Computed values

ωB97M-V//ωB97X-D3(BJ) predicts that the gas-phase dissociation SeO2⁺ → SeO + O⁺ (remark: not checked against measurements) has a dissociation energy at 0 K of 6.19 eV.
ωB97M-V//ωB97X-D3(BJ) gives the unimolecular decomposition of isolated TiCl⁺ to Ti and Cl⁺ (remark: not checked against measurements; a ground state's spin is unsure) a dissociation energy at 0 K of 10.40 eV.
ωB97M-V//ωB97X-D3(BJ) predicts that the gas-phase reaction IrClBr$_{3}$⁻ → IrBr$_{3}$ + Cl⁻ (remark: not checked against measurements) has a dissociation energy at 0 K of 3.27 eV.
ωB97M-V//ωB97X-D3(BJ) gives the gas-phase dissociation AlMe(CF3)⁺ (rearranged) → Al(CF3) + CH3⁺ (remark: not checked against measurements) a dissociation energy at 0 K of 5.74 eV.
ωB97M-V//ωB97X-D3(BJ) predicts that the reaction VOBr$_{3}$⁺(g) → VOBr$_{2}$⁺(g) + Br(g) (remark: not checked against measurements) has a dissociation energy at 0 K of 1.61 eV.
ωB97M-V//ωB97X-D3(BJ) predicts that the gas-phase dissociation SiH2(nPr)⁻ → SiH(nPr)⁻ + H (remark: not checked against measurements) has a dissociation energy at 0 K of 3.38 eV.
ωB97M-V//ωB97X-D3(BJ) predicts that the gas-phase dissociation RuI2⁻ → RuI⁻ + I (remark: not checked against measurements) has a dissociation energy at 0 K of 4.16 eV.
ωB97M-V//ωB97X-D3(BJ) gives the dissociation of gaseous CF$_{2}$Cl⁺ into CF$_{2}$ and Cl⁺ (remark: not checked against measurements) a dissociation energy at 0 K of 6.62 eV.
ωB97M-V//ωB97X-D3(BJ) predicts that the gas-phase dissociation Ta(NtBu)(OH)3⁻ → Ta(OH)3 + NtBu⁻ (remark: not checked against measurements; the ion is at best metastable) has a dissociation energy at 0 K of 5.15 eV.
ωB97M-V//ωB97X-D3(BJ) predicts that the gas-phase dissociation SbMe2(NHMe)⁺ → SbMe(NHMe)⁺ + CH3 (remark: not checked against measurements) has a dissociation energy at 0 K of 1.45 eV.
ωB97M-V//ωB97X-D3(BJ) predicts that the gas-phase dissociation InMe(PH3)⁺ → InMe⁺ + PH3 (remark: not checked against measurements) has a dissociation energy at 0 K of 0.68 eV.
ωB97M-V//ωB97X-D3(BJ) gives NbFCl⁻ formation by gas-phase elimination of atomic F from NbF$_{2}$Cl⁻ (remark: not checked against measurements; a ground state's spin is unsure) a dissociation energy at 0 K of 5.95 eV.